Computed values

Q: What does SCAN+rVV10 give for AgCu4In3 (space group P3m1) (remark: doubtful: it includes the strain energy of another functional's geometry)?
A: The enthalpy of formation is 0.2 eV per atom.

Task: estimate the DFT (PBEsol) result for Y2CoPt (space group P4/mmm).
Answer: average volume per atom 19 Å³ per atom

Task: estimate the vdW-DF-C09 result for C46H54Si2 (space group P-1) (P = 2 GPa).
Answer: average electron effective mass 2.42 m₀

Task: estimate the DFT (r2SCAN) result for TiTaNiGa5 (space group P4/mmm).
Answer: single-crystal elastic constant C13 74.36 GPa, single-crystal elastic constant C33 231.9 GPa, single-crystal elastic constant C44 71.19 GPa, maximum site-projected spin moment 0.657 Bohr magnetons, VRH Poisson's ratio 0.263 and longitudinal acoustic velocity (polycrystalline average) 5.178 km s⁻¹

Q: What does DFT (PBEsol) give for Hf3ZrCN2 (space group R3m) (+3% uniaxial strain along [11-20])?
A: The average volume per atom is 14 Å³ per atom.

Task: estimate the r2SCAN+D3(BJ) result for ScInSeTe2 (space group R-3m) (R-3m site ordering, fraction of unlike pairs = 33%).
Answer: E − E(R-3m order, 0% unlike pairs) 16.96 meV atom⁻¹

Q: What does DFT (r2SCAN) give for Sn4GeTe5 (space group I4) ((001) biaxial strain, ε = +1%)?
A: The average electron effective mass is 0.17 m₀.

Q: What does hybrid DFT (HSE06) give for Sn3Si3N8 (space group C2) (+0.5% uniaxial strain along [001])?
A: The computed band gap is 2.8 eV.